NaAuS (sodium gold sulfide) (space group P63/mmc), neutral S vacancy defect, 24 atoms per supercell, pure elements as reference by r2SCAN meta-GGA (remark: doubtful: the cell's symmetry or starting geometry may have kept it from a lower structure) → energy of formation 1.8 eV